Simulation summary

wurtzite GaN, nitrogen self-interstitial, charge +2, spin 1/2, about C1 symmetry, nucleus: Ga with 4 N at 1.89 to 2.05 Å, 2.77 Å from the atom with the most spin
functional: PBEsol on HSE06 geometries
remark: the isotropic part lacks core polarization
isotropic hf interaction constant a of ⁶⁹Ga: 110 MHz
⁶⁹Ga anisotropic hyperfine parameter b (A∥ = a + 2b): 22.9 MHz

β-Ga2O3 (space group C2/m), pair made of oxygen-site carbon and oxygen-site nitrogen, charge 0, spin 1/2, on the O site with 3 Ga at a mean 1.87 Å and the O site with 3 Ga at a mean 1.87 Å, about Cs symmetry, nucleus: Ga with 4 O at 1.84 to 1.87 Å, 4.75 Å from the atom with the most spin, mean of 2 alike
functional: PBEsol on HSE06 geometries
remark: this charge is never the stable one; the isotropic part lacks core polarization
isotropic hf interaction constant a of ⁶⁹Ga: 18.3 MHz
⁶⁹Ga anisotropic hyperfine parameter b (A∥ = a + 2b): 1.74 MHz

InGaZnO4 (space group P2/m), vacancy of Ga, Ga and Zn ordered in rows, charge -2, spin 1/2, about Cs symmetry, nucleus: Ga with 5 O at 1.82 to 2.18 Å, 3.92 Å from the atom with the most spin, mean of 2 alike
functional: r2SCAN on HSE06 geometries
remark: this charge is never the stable one; a lower, rearranged state exists; the state is in doubt; the isotropic part lacks core polarization; in a test radical the isotropic part was over 25% off the all-electron value
isotropic hf interaction constant a of ⁶⁹Ga: -8.56 MHz
⁶⁹Ga anisotropic hyperfine parameter b (A∥ = a + 2b): 0.63 MHz

zinc-blende GaAs (space group F-43m), interstitial C, charge +1, spin 1/2, about C2v symmetry, nucleus: Ga with 1 C at 1.90 Å and 2 As at 2.36 Å, 1.9 Å from the atom with the most spin
functional: DD-PBE0 on HSE06 geometries
remark: the isotropic part lacks core polarization
isotropic hf interaction constant a of ⁶⁹Ga: -96.6 MHz
⁶⁹Ga anisotropic hyperfine parameter b (A∥ = a + 2b): -0.96 MHz